Compound	System	Theory	Remark	net Mo deposition per ALD cycle at 100 °C [atoms/nm²]	net Mo deposition per ALD cycle at 200 °C [atoms/nm²]	net Mo deposition per ALD cycle at 300 °C [atoms/nm²]	net Mo deposition per ALD cycle at 400 °C [atoms/nm²]
Mo thermal ALD on a substrate of Mo(110) (pulse sequence: Mo((CH3)3CN)2Cl2, Zn(C2H5)2)	doses: 10 Pa for 2 s then 100 Pa for 10 s, with 5 s purges	a mean-field microkinetic model on RPBE//rev-vdW-DF2 (worse than guessing on published processes)	this model missed its lab check; the model has no sink for the precursor's carbon, so any that stays limits growth; no growth of Mo, with solid C favoured; that may be false, as this functional puts deposition too far uphill	0.00	0.00	0.00	0.00